Calculated properties

- [Ga(C$_2$H$_3$O$_3$)(H$_2$O)$_4$]2+ (solvent: water), octahedral, singlet, ligand bound by 1 alcohol OH and 1 carboxyl O, protonated at coordinated alcohol O; ligand, in any protonation state: glycolate: B3LYP-D4/C-PCM with 12 explicit outer waters mean bond length from Ga to the ligand's carboxyl O 1.956 Å, mean bond length from Ga to the ligand's alcohol OH 2.038 Å, mean bond length from Ga to water 1.993 Å, number of hydrogen bonds donated to the outer waters 9, number of hydrogen bonds accepted from the outer waters 2